Calculated properties

## Y4RhGa12 (Im-3m)
r²SCAN results
unscreened free-electron (Drude) plasma energy: 4.06 eV
energy of the lowest-lying plasmon: 14.46 eV
plasmonic quality factor −ε1/ε2 at 633 nm: 0.20
solar-weighted absorptance of an optically thick sample: 36 %
visible transmittance T_vis at a film thickness of 10 nm: 19 %
average interband ε₂ between 800 and 2500 nm: 54

## EuZrSb2 (R-3m)
r2SCAN+rVV10 results
net magnetization: 0.0 Bohr magnetons per atom